[r²SCAN+rVV10//PBE0-D3(BJ)] gas-phase reaction Al(N(CH3)2)2F → AlH(N(CH3)2)F + CH3NCH2 (remark: not checked against measurements): reaction enthalpy at 298 K = 170.9 kJ/mol
[ωB97M-V//PBE0-D3(BJ)] the gas-phase reaction WCp2H2 → WCp2 + H2 (remark: not checked against measurements; spin-orbit coupling is treated only roughly): reaction enthalpy at 298 K = 169.8 kJ/mol, Gibbs energy of reaction at 298 K and 1 bar = 129 kJ/mol, Gibbs energy of reaction at 500 K and 1 bar = 102 kJ/mol, Gibbs energy of reaction at 700 K and 1 bar = 75 kJ/mol
[CCSD(T)//ωB97X-D3(BJ)] the gas-phase ligand exchange SiH2Cl2 + Al(CH3)3 → SiH2ClCH3 + Al(CH3)2Cl (remark: not checked against measurements): reaction enthalpy at 298 K = -87.6 kJ/mol
[PBE0-D3(BJ)//ωB97X-D3(BJ)] RhCl(CO)₂ + SiH₃ → Rh(CO)₂ + SiH₃Cl (abstraction, gas phase) (remark: the same calculation in ωB97M-V missed its lab check on transition metals' reaction enthalpies): reaction enthalpy at 298 K = -83.9 kJ/mol
[r²SCAN-D4//ωB97X-D3(BJ)] addition channel of the gas-phase MoO₂Cl₂ + SiH₂Cl₂ reaction leading to MoO(SiH₂ClO)Cl₃ (remark: not checked against measurements): reaction enthalpy at 298 K = -26.2 kJ/mol
[PBE0-D3(BJ)//ωB97X-D3(BJ)] gas-phase ligand exchange Ti(N(CH3)2)4 + AlH3 → TiH(N(CH3)2)3 + AlH2(N(CH3)2) (remark: not checked against measurements): reaction enthalpy at 298 K = -0.2 kJ/mol
[RPBE//PBE0-D3(BJ)] gas-phase reaction Ni(dmap)2 → Ni(dmap)(CH3) + CH3N(CH3)CH2CHO, dmap: 1-dimethylamino-2-propoxide (remark: not checked against measurements; a ground state's spin is unsure): reaction enthalpy at 298 K = 166.0 kJ/mol
[PBE0-D3(BJ)] gas-phase reaction Zr(NEt2)(OMe)3 → Zr(NHEt)(OMe)3 + C2H4 (remark: not checked against measurements): reaction enthalpy at 298 K = 92.3 kJ/mol, reaction entropy at 298 K and 1 bar = 164 J/(mol K)
[RPBE//PBE0-D3(BJ)] gas-phase reaction CH3NHCN → CH3NCN + H (remark: not checked against measurements): reaction enthalpy at 298 K = 337.4 kJ/mol
[ωB97M(2)//PBE0-D3(BJ)] gas-phase reaction Hf(iPr)(OMe)3 → HfH(OMe)3 + propene (remark: not checked against measurements): reaction enthalpy at 298 K = 101.5 kJ/mol
[CCSD(T)//PBE0-D3(BJ)] gas-phase reaction PF3 + NH3 → PF2(NH2) + HF (remark: not checked against measurements): reaction enthalpy at 298 K = 48.3 kJ/mol
[PW6B95-D3(BJ)//ωB97X-D3(BJ)] protonolysis reaction TiCl₄ + CH₃CH(CH₃)OH → Ti(CH₃CH(CH₃)O)Cl₃ + HCl in the gas phase (remark: the same calculation in ωB97M-V missed its lab check on transition metals' reaction enthalpies): reaction enthalpy at 298 K = -24.2 kJ/mol
[CCSD(T)//ωB97X-D3(BJ)] the gas-phase ligand exchange MoO2Br2 + SiH2Cl2 → MoH(O)2Br + SiHBrCl2 (remark: not checked against measurements): reaction enthalpy at 298 K = 50.9 kJ/mol
[r²SCAN-D4//PBE0-D3(BJ)] gas-phase reaction SiBr2Cl2 → SiBrCl2 + Br: reaction enthalpy at 298 K = 362.9 kJ/mol
[r²SCAN-D4//PBE0-D3(BJ)] gas-phase reaction SnCl2 + HF → SnFCl + HCl (remark: not checked against measurements): reaction enthalpy at 298 K = 17.6 kJ/mol
[ωB97M(2)//PBE0-D3(BJ)] the gas-phase reaction Hf(NMe2)3(NiPr2) → HfH(NMe2)3 + iPrN=CMe2 (remark: not checked against measurements): reaction enthalpy at 298 K = 173.5 kJ/mol
[rev-vdW-DF2//PBE0-D3(BJ)] gas-phase reaction Ru(cymene)(tmm) → Ru(cymene) + tmm, cymene: p-cymene, tmm: trimethylenemethane (remark: not checked against measurements; a species has a lower, rearranged form): reaction enthalpy at 298 K = 527.0 kJ/mol
[ωB97M-V//PBE0-D3(BJ)] gas-phase reaction BH2(SiMe3) → BH + SiHMe3 (remark: not checked against measurements): reaction enthalpy at 298 K = 312.6 kJ/mol, Gibbs energy of reaction at 298 K and 1 bar = 277 kJ/mol, Gibbs energy of reaction at 500 K and 1 bar = 252 kJ/mol, Gibbs energy of reaction at 700 K and 1 bar = 228 kJ/mol
[CCSD(T)//ωB97X-D3(BJ)] gas-phase silylation reaction IrCl₃ + Si₂H₆ → Ir(SiH₃)Cl₂ + SiH₃Cl (remark: not checked against measurements; a large T1 diagnostic; strong spin-orbit coupling is left out): reaction enthalpy at 298 K = -176.6 kJ/mol
[r²SCAN-D4//ωB97X-D3(BJ)] gas-phase silylation reaction GaF₃ + SiH₂Cl₂ → Ga(SiHCl₂)F₂ + HF (remark: not checked against measurements): reaction enthalpy at 298 K = 46.6 kJ/mol
[r²SCAN-D4//ωB97X-D3(BJ)] gas-phase reaction CoCp(CO) + SiH3OH → CoH(OSiH3)Cp(CO), second reactant: a molecular model of a lone silanol, in its smallest model; surface modeled: silica (remark: not checked against measurements): reaction enthalpy at 298 K = -19.7 kJ/mol
[ωB97M-V//ωB97X-D3(BJ)] the gas-phase silylation Ti(CH3)Cl3 + Si2H6 → Ti(SiH3)(CH3)Cl2 + SiH3Cl (remark: not checked against measurements): reaction enthalpy at 298 K = 86.2 kJ/mol, Gibbs energy of reaction at 100 °C and 1 bar = 78.0 kJ/mol, Gibbs energy of reaction at 200 °C and 1 bar = 76.7 kJ/mol, Gibbs energy of reaction at 300 °C and 1 bar = 75.5 kJ/mol, Gibbs energy of reaction at 400 °C and 1 bar = 74.5 kJ/mol
[PW6B95-D3(BJ)//ωB97X-D3(BJ)] gas-phase reaction Si(CH3)3(OCH3) + Si(OH)(OSiH3)3 → Si(OH)(CH3)3 + Si(OCH3)(OSiH3)3, second reactant: a molecular model of a lone silanol; surface modeled: silica (remark: not checked against measurements): reaction enthalpy at 298 K = -1.2 kJ/mol
[ωB97M(2)//PBE0-D3(BJ)] gas-phase reaction Ge(OtBu)4 + H2S → Ge(OtBu)3(SH) + tBuOH (remark: not checked against measurements): reaction enthalpy at 298 K = 7.6 kJ/mol